gaseous Hf(MeCp)2, name: bis(methylcyclopentadienyl)hafnium
functional: r2SCAN-D4//ωB97X-D3(BJ)
remark: not checked against measurements; a ground state's spin is unsure
VIE: 5.41 eV
AIE: 5.21 eV
electron affinity (vertical): 0.30 eV

amorphous Ga2O3, Ga atom (bonded to 4 O at 1.81 to 1.87 Å) (the higher in coupling of 2 such), defect-free, quenched sample 1
functional: LAK on r2SCAN geometries
remark: such values missed their lab check; a learned potential made the glass
⁷¹Ga quadrupole coupling constant (C_Q): 19.2 MHz